Relaxed structures from a DFT study of these cases:
- an O vacancy with added H and F near the interface of amorphous Al2O3 on amorphous SiO2
- an O vacancy near the interface of amorphous Al2O3 on amorphous SiO2

They can include metastable forms and reference structures, such as a clean host or a free molecule. Learned potentials proposed many of the starting structures, and made any amorphous part.

A periodic cell (Al52FHO147Si35), relaxed in HSE06:
236
Lattice="11 0 0 0 11 0 0 0 24.3453" pbc="T T T"
Al 2.389 8.424 0.039
Al 5.371 1.002 0.122
Al 2.507 2.908 0.133
O 2.888 6.345 0.201
Si 7.121 7.42 0.292
O 1.048 1.959 0.357
Si 8.892 5.153 0.412
O 4.189 8.719 0.366
O 4.076 2.144 0.493
Al 5.995 4.823 0.582
O 2.377 10.301 0.586
Al 0.872 0.222 0.738
Al 10.516 2.802 0.847
O 7.644 4.352 1.135
O 9.466 1.514 1.199
O 6.048 6.54 1.193
Al 9.843 7.763 1.237
O 8.083 8.284 1.312
O 9.567 6.032 1.63
Al 3.829 10.04 1.6
O 5.151 0.201 1.735
O 1.85 8.002 1.678
O 2.653 3.687 1.76
Al 2.39 6.33 1.931
O 5.445 4.071 2.053
Al 4.178 2.921 2.168
O 10.933 3.534 2.396
O 0.631 10.862 2.486
Al 8.521 1.239 2.578
O 10.493 8.543 2.606
O 7.502 10.816 2.808
O 1.195 5.531 2.927
Al 5.428 6.766 2.933
Al 7.427 9.07 2.922
Al 1.257 9.191 2.86
Al 7.13 4.089 2.981
Al 10.332 5.14 2.973
O 5.821 8.44 3.001
O 7.103 2.252 3.099
Al 1.535 3.687 3.179
O 3.679 6.441 3.187
O 3.084 9.885 3.174
Al 5.941 0.85 3.266
O 4.432 1.989 3.633
O 8.765 4.367 3.653
Al 0.354 0.879 3.897
O 1.683 1.998 3.873
O 6.343 5.567 3.907
O 9.621 1.319 3.975
O 8.393 8.433 4.224
O 10.162 6.257 4.304
Al 10.198 7.99 4.338
O 2.76 4.077 4.43
O 1.007 8.521 4.469
Al 3.879 10.276 4.691
O 5.571 10.839 4.706
Al 3.013 5.765 4.785
Al 3.166 2.347 4.979
Al 9.12 5.155 5.298
Al 9.441 2.347 5.404
O 10.893 3.297 5.399
O 0.32 10.894 5.424
O 3.027 0.546 5.599
O 3.524 8.807 5.626
Al 6.212 5.916 5.73
O 4.387 5.708 5.823
O 7.99 6.329 5.943
O 8.378 3.6 6.027
Al 7.875 8.176 5.981
Al 1.82 8.336 5.972
O 1.976 6.595 6.141
O 6.067 7.689 6.134
O 10.019 8.375 6.164
O 8.026 10.064 6.245
Al 6.509 0.019 6.269
Al 9.797 10.41 6.377
Al 1.639 0.169 6.587
O 9.576 1.212 6.728
O 6.584 1.637 6.724
O 3.508 2.963 6.679
O 10.274 5.442 6.695
Al 4.7 8.473 6.878
Al 10.981 3.906 7.013
O 6.085 4.563 6.977
Al 7.131 3.174 7.162
O 5.579 9.944 7.248
Al 4.329 4.544 7.257
O 1.674 9.535 7.356
Al 9.797 6.891 7.525
O 1.267 1.45 7.714
O 1.535 4.235 7.684
Al 1.82 5.949 7.861
O 8.306 8.065 7.87
O 10.076 10.433 8.189
Al 10.501 1.312 8.336
Al 2.517 2.818 8.251
O 3.529 5.862 8.336
O 10.111 3.124 8.378
O 0.419 6.984 8.454
O 3.96 8.726 8.521
Al 8.621 9.65 8.686
O 8.869 5.868 8.843
O 7.398 3.426 8.953
O 4.255 3.602 8.956
Al 2.393 9.373 9.021
Al 5.609 9.59 9.004
O 7.227 10.457 9.245
Al 9.022 4.157 9.35
Al 7.844 7.194 9.462
O 4.977 0.102 9.713
O 6.226 7.97 9.69
Al 5.837 3.676 9.812
O 1.911 2.725 9.937
F 8.904 8.571 10.027
O 2.375 10.841 9.984
Al 3.698 5.335 10.129
O 10.807 1.014 10.168
O 1.724 5.451 10.151
Al 0.637 6.866 10.242
O 1.859 8.199 10.312
O 5.566 5.279 10.407
Al 6.595 0.651 10.489
Al 1.562 1.244 10.817
O 8.247 1.158 10.88
O 9.79 4.168 10.92
O 5.909 2.397 11.059
O 3.984 6.871 11.104
H 9.632 10.014 11.103
Al 3.972 10.813 11.117
Si 9.632 0.451 11.222
O 7.762 6.631 11.156
Al 5.86 6.939 11.213
Al 1.494 3.963 11.27
O 10.384 7.177 11.342
Si 2.91 7.967 11.619
O 3.296 4.153 11.672
O 3.651 9.314 11.883
O 5.766 10.911 11.921
O 3.052 0.977 12.069
O 0.921 2.371 12.187
O 7.593 3.926 12.205
Si 9.024 7.016 12.172
Si 9.154 4.284 12.409
Si 6.416 2.939 12.568
O 0.907 4.942 12.618
O 10.137 0.69 12.737
O 2.005 7.368 12.787
O 5.994 7.733 12.783
O 9.185 5.723 13.117
O 8.551 8.254 13.096
Si 10.784 2.046 13.337
O 5.297 3.849 13.292
Si 3.692 4.023 13.263
O 9.73 3.224 13.447
Si 6.064 0.228 13.48
O 6.83 1.669 13.479
Si 1.644 5.978 13.571
Si 3.223 1.104 13.7
Si 7.061 8.396 13.776
O 3.108 2.688 13.993
O 3.077 5.303 14.04
O 6.869 10 14.09
O 4.633 0.489 14.177
O 2.117 0.21 14.447
O 0.691 6.407 14.776
O 0.173 1.772 14.867
O 7.04 7.723 15.245
Si 1.069 0.654 15.599
Si 10.996 6.54 16.205
O 0.245 10.409 16.157
O 9.815 5.456 16.446
O 10.366 8.017 16.424
O 1.866 1.336 16.8
Si 6.87 7.846 16.838
O 5.405 7.297 17.246
O 1.15 6.308 17.296
O 7.1 9.423 17.28
Si 10.699 9.359 17.255
O 8.16 1.192 17.58
O 7.803 6.736 17.551
O 1.727 3.769 17.665
Si 8.847 5.532 17.75
O 8.202 4.024 17.934
O 3.221 8.336 17.926
O 9.447 9.982 18.039
Si 1.894 2.244 18.11
Si 7.968 10.594 18.051
Si 1.868 5.258 18.262
O 3.424 5.705 18.289
Si 4.228 7.122 18.302
O 0.732 9.008 18.43
Si 8.019 2.528 18.562
O 3.32 2.026 18.843
O 9.746 6.074 18.991
Si 2.22 9.011 18.989
O 0.768 1.731 19.179
O 6.535 2.295 19.203
O 2.639 10.528 19.235
O 7.283 10.773 19.519
O 1.11 5.241 19.702
O 9.065 2.436 19.819
Si 3.34 0.801 19.902
O 4.73 7.271 19.852
Si 6.342 0.959 20.121
O 4.841 0.415 20.204
Si 10.668 5.741 20.279
O 2.358 8.14 20.349
Si 0.811 1.411 20.783
O 9.718 4.702 21.062
Si 3.677 7.525 21.065
O 2.393 1.234 21.167
Si 9.589 3.131 21.2
O 10.973 0.129 21.258
O 10.991 6.822 21.399
O 6.641 1.337 21.631
O 0.091 2.627 21.551
O 3.372 6.199 21.919
O 4.327 8.612 22.066
O 9.944 8.984 22.085
O 8.583 2.816 22.416
Si 10.119 10.52 22.507
Si 0.012 7.879 22.606
O 8.68 0.214 22.707
Si 7.724 1.502 22.796
O 1.524 8.35 22.921
O 2.499 4.074 23.25
Si 3.433 5.372 23.303
Si 5.064 9.151 23.363
O 5.123 10.722 23.369
O 4.964 4.919 23.595
O 6.48 8.386 23.556
O 7.991 6.242 23.903
O 10.851 10.531 23.925
O 10.464 7.402 24.048
O 6.896 1.723 24.159
O 9.988 4.16 24.224

A periodic cell (Al52FHO147Si35), relaxed in HSE06:
236
Lattice="11 0 0 0 11 0 0 0 24.3453" pbc="T T T"
Al 2.382 8.446 0.041
Al 5.373 1.007 0.121
Al 2.507 2.91 0.133
O 2.892 6.347 0.204
Si 7.121 7.427 0.293
O 1.043 1.965 0.361
Si 8.888 5.158 0.417
O 4.183 8.731 0.36
O 4.08 2.152 0.491
Al 5.993 4.83 0.593
O 2.371 10.314 0.596
Al 0.861 0.231 0.757
Al 10.512 2.807 0.856
O 7.642 4.358 1.142
O 9.467 1.514 1.209
O 6.051 6.548 1.198
Al 9.841 7.77 1.236
O 8.085 8.297 1.304
O 9.563 6.04 1.632
Al 3.829 10.045 1.605
O 5.15 0.208 1.734
O 1.859 8.015 1.681
O 2.654 3.687 1.758
Al 2.394 6.342 1.929
O 5.443 4.084 2.066
Al 4.18 2.926 2.168
O 10.927 3.542 2.403
O 0.622 10.871 2.505
Al 8.52 1.242 2.591
O 10.502 8.543 2.604
O 7.499 10.819 2.813
O 1.196 5.537 2.913
Al 5.434 6.777 2.941
Al 7.428 9.072 2.925
Al 1.256 9.2 2.865
Al 7.131 4.097 2.99
Al 10.333 5.151 2.973
O 5.813 8.455 2.992
O 7.099 2.258 3.101
Al 1.535 3.691 3.171
O 3.684 6.449 3.189
O 3.08 9.894 3.177
Al 5.939 0.855 3.267
O 4.426 1.994 3.634
O 8.764 4.384 3.661
Al 0.342 0.884 3.924
O 1.678 2.001 3.868
O 6.355 5.583 3.921
O 9.612 1.331 3.988
O 8.388 8.373 4.194
O 10.181 6.255 4.315
Al 10.197 7.991 4.335
O 2.751 4.085 4.43
O 1.01 8.536 4.477
Al 3.869 10.297 4.69
O 5.555 10.854 4.709
Al 3.023 5.769 4.781
Al 3.154 2.354 4.977
Al 9.119 5.164 5.303
Al 9.436 2.321 5.441
O 10.908 3.235 5.442
O 0.289 10.899 5.456
O 3.008 0.557 5.603
O 3.542 8.832 5.64
Al 6.223 5.933 5.744
O 4.396 5.709 5.821
O 8.385 3.602 6.037
O 8.012 6.346 5.988
Al 7.892 8.211 5.982
Al 1.84 8.348 5.969
O 1.986 6.606 6.129
O 6.08 7.701 6.138
O 8.022 10.08 6.091
Al 6.535 0.025 6.246
O 10 8.379 6.156
Al 9.752 10.372 6.438
Al 1.621 0.172 6.591
O 6.584 1.642 6.72
O 3.503 2.973 6.678
O 10.29 5.438 6.691
O 9.542 1.186 6.77
Al 4.733 8.514 6.884
Al 10.979 3.901 7.026
O 6.089 4.573 6.988
Al 7.127 3.177 7.162
Al 4.329 4.551 7.254
O 5.655 9.953 7.278
O 1.684 9.537 7.362
Al 9.769 6.89 7.508
O 1.266 1.448 7.732
O 1.53 4.24 7.699
Al 1.811 5.957 7.835
O 8.349 8.127 7.905
O 10.068 10.412 8.244
Al 10.497 1.306 8.324
Al 2.518 2.826 8.251
O 3.515 5.863 8.336
O 10.107 3.118 8.389
O 0.411 6.984 8.443
O 3.992 8.751 8.523
O 8.849 5.848 8.819
O 7.386 3.415 8.959
O 4.25 3.602 8.955
Al 2.423 9.385 9.013
Al 8.785 9.538 9.046
Al 5.684 9.579 9.022
Al 9.009 4.15 9.345
Al 7.848 7.184 9.444
O 7.305 10.374 9.39
O 5.023 0.101 9.711
O 6.226 7.937 9.688
Al 5.827 3.67 9.815
O 1.922 2.741 9.946
O 2.402 10.857 9.982
Al 3.692 5.342 10.125
H 8.917 8.297 10.055
O 10.83 1.062 10.168
O 1.72 5.464 10.173
Al 0.639 6.882 10.224
O 1.866 8.213 10.298
O 5.556 5.269 10.418
Al 6.608 0.651 10.504
Al 1.61 1.258 10.823
O 8.246 1.258 10.867
O 9.777 4.154 10.919
F 9.565 10.04 10.899
O 5.906 2.405 11.078
O 3.984 6.875 11.102
Al 4.001 10.814 11.112
Si 9.64 0.62 11.197
O 7.757 6.613 11.154
Al 5.863 6.927 11.21
Al 1.498 3.977 11.274
O 10.363 7.228 11.296
Si 2.912 7.973 11.61
O 3.295 4.158 11.682
O 3.653 9.32 11.88
O 5.777 10.921 11.937
O 3.082 0.987 12.067
O 0.929 2.357 12.199
O 7.59 3.944 12.242
Si 9.02 7.025 12.15
Si 9.157 4.291 12.412
Si 6.414 2.95 12.584
O 0.9 4.935 12.63
O 10.123 0.69 12.715
O 1.994 7.37 12.77
O 5.992 7.734 12.779
O 9.221 5.738 13.099
O 8.544 8.257 13.082
Si 10.791 2.043 13.347
O 5.291 3.851 13.314
Si 3.688 4.032 13.272
O 9.736 3.22 13.443
Si 6.07 0.236 13.497
O 6.84 1.675 13.488
Si 1.64 5.985 13.568
Si 3.232 1.113 13.702
Si 7.058 8.396 13.772
O 3.099 2.694 14
O 3.073 5.314 14.044
O 6.87 10.001 14.097
O 4.64 0.503 14.192
O 2.12 0.215 14.435
O 0.69 6.422 14.773
O 0.151 1.736 14.872
O 7.042 7.721 15.239
Si 1.079 0.639 15.602
Si -0.001 6.538 16.205
O 0.273 10.384 16.159
O 9.821 5.45 16.442
O 10.363 8.01 16.434
O 1.869 1.34 16.792
Si 6.875 7.845 16.834
O 5.41 7.299 17.246
O 1.158 6.302 17.289
Si 10.707 9.349 17.263
O 7.111 9.421 17.274
O 7.808 6.732 17.544
O 8.165 1.193 17.573
O 1.731 3.766 17.669
Si 8.852 5.529 17.746
O 8.206 4.023 17.93
O 3.224 8.333 17.927
O 9.458 9.99 18.034
Si 7.975 10.595 18.047
Si 1.898 2.239 18.111
Si 1.874 5.257 18.262
O 3.431 5.702 18.288
Si 4.234 7.12 18.303
O 0.734 8.997 18.441
Si 8.024 2.527 18.559
O 3.326 2.019 18.837
O 9.751 6.075 18.986
Si 2.225 9.005 18.994
O 0.775 1.72 19.178
O 6.54 2.293 19.198
O 2.642 10.524 19.235
O 7.29 10.773 19.514
O 1.114 5.246 19.701
O 9.072 2.436 19.814
Si 3.347 0.796 19.901
O 4.736 7.269 19.852
Si 6.349 0.958 20.118
O 4.848 0.411 20.199
Si 10.672 5.744 20.278
O 2.364 8.133 20.351
Si 0.819 1.41 20.785
O 9.719 4.704 21.055
Si 3.686 7.524 21.068
O 2.402 1.234 21.165
Si 9.595 3.132 21.195
O 10.981 0.133 21.273
O 10.991 6.827 21.397
O 0.101 2.635 21.541
O 6.65 1.337 21.626
O 3.383 6.201 21.924
O 4.332 8.621 22.059
O 9.947 8.988 22.089
O 8.592 2.814 22.411
Si 10.123 10.521 22.519
Si 0.014 7.881 22.607
O 8.683 0.215 22.712
Si 7.729 1.504 22.795
O 1.525 8.355 22.92
O 2.502 4.076 23.249
Si 3.437 5.374 23.309
Si 5.064 9.159 23.36
O 5.128 10.729 23.365
O 4.967 4.919 23.603
O 6.476 8.387 23.554
O 7.989 6.246 23.904
O 10.849 10.529 23.941
O 10.469 7.402 24.049
O 6.897 1.73 24.154
O 9.982 4.162 24.229
